With r²SCAN, we obtain for Fr2Np2O7 (C2/m) a net magnetization of 0.00 Bohr magnetons per atom. With r²SCAN, we obtain for Rh₂MnV (P4/mmm) a net magnetization of 0.64 Bohr magnetons per atom. With r²SCAN, we obtain for Al₂IrNiCo₂Mn₂ (P-4m2) a net magnetization of 1.14 Bohr magnetons per atom. Calculations on Sn₂RhCe (Cmcm) with r²SCAN yield a net magnetization of 0.00 Bohr magnetons per atom. With r2SCAN+rVV10, we obtain for NpP2S7 (Fddd) a net magnetization of 0.30 Bohr magnetons per atom. With r2SCAN+U+rVV10, we obtain for WCsOBr₄ (C2) a net magnetization of 0.00 Bohr magnetons per atom. Calculations on PuNpCa₂P₄ (P2/m) with r²SCAN yield a net magnetization of 0.00 Bohr magnetons per atom. With r²SCAN, we obtain for CaFe2Si2B (P4/mmm) a net magnetization of 0.00 Bohr magnetons per atom. Calculations on Hg2Cr2TiS6 (C2/m) with r2SCAN+rVV10 yield a net magnetization of 0.00 Bohr magnetons per atom. Calculations on NiMn₂Ge₂ (Pmc2₁) with r²SCAN yield a net magnetization of 0.00 Bohr magnetons per atom. Calculations on VCoCa₂O₆ (P2₁/m) with r2SCAN+U yield a net magnetization of 0.00 Bohr magnetons per atom. With r²SCAN, we obtain for La₃Sr₃Ge₄ (Amm2) a net magnetization of 0.00 Bohr magnetons per atom. Calculations on SnCrAgCl₆ (P312) with r2SCAN+U+rVV10 yield a net magnetization of 0.00 Bohr magnetons per atom. With r2SCAN+rVV10, we obtain for Re₃IBr₈ (Cm) a net magnetization of 0.00 Bohr magnetons per atom. With r²SCAN, we obtain for FeAcLaN₃ (P2₁/m) a net magnetization of 0.00 Bohr magnetons per atom. With r2SCAN+U, we obtain for VTi₂O₆ (Pnnm) a net magnetization of 0.00 Bohr magnetons per atom. Calculations on FeS₂O₈ (C2/m) with r2SCAN+U+rVV10 yield a net magnetization of 0.55 Bohr magnetons per atom. With r2SCAN+U, we obtain for NbCe₃O₇ (Cmcm) a net magnetization of 0.00 Bohr magnetons per atom. Calculations on Ba3LaMg4 (P4/mmm) with r²SCAN yield a net magnetization of 0.03 Bohr magnetons per atom. Calculations on Ni2RuRh5 (I4/mmm) with r²SCAN yield a net magnetization of 0.75 Bohr magnetons per atom. With r2SCAN+U+rVV10, we obtain for Al₂CoBr₈ (C2/m) a net magnetization of 0.00 Bohr magnetons per atom. With r²SCAN, we obtain for NpPaK₂N₄ (P2/m) a net magnetization of 0.25 Bohr magnetons per atom. With r²SCAN, we obtain for In₂FeLa (Cmcm) a net magnetization of 0.00 Bohr magnetons per atom. Calculations on YCo2Ga (R-3m) with r²SCAN yield a net magnetization of 0.80 Bohr magnetons per atom. With r²SCAN, we obtain for ordered Ba₀.₅Ca₀.₅Rh₂ (F-43m) a net magnetization of 0.17 Bohr magnetons per atom. Calculations on VUKCl₆ (P-31c) with r2SCAN+U+rVV10 yield a net magnetization of 0.67 Bohr magnetons per atom. With r²SCAN, we obtain for PdNi₈Ca₃ (R-3m) a net magnetization of 0.27 Bohr magnetons per atom. Calculations on Fe₄Zr₃Ge₄ (Immm) with r²SCAN yield a net magnetization of 0.00 Bohr magnetons per atom. Calculations on La₃GeBi (Cmcm) with r2SCAN+rVV10 yield a net magnetization of 0.20 Bohr magnetons per atom. Calculations on Rh₄FeSi₂ (R-3m) with r²SCAN yield a net magnetization of 0.61 Bohr magnetons per atom. Calculations on Co6GeSi (P4/mmm) with r²SCAN yield a net magnetization of 1.26 Bohr magnetons per atom. With r2SCAN+U+rVV10, we obtain for TlCaVCl6 (P312) a net magnetization of 0.22 Bohr magnetons per atom.